DFT results

Formula, System, Theory, Remark, Minimum adsorbate–surface O–Rh distance [Å], Length of the longest O-O bond within the adsorbed species [Å]
O3 on the (111) surface of rhodium precovered with 9.9 CO species per nm², periodic surface cell of 1.01 square nanometres, rev-vdW-DF2, it may split as it lands, 1.99, 1.44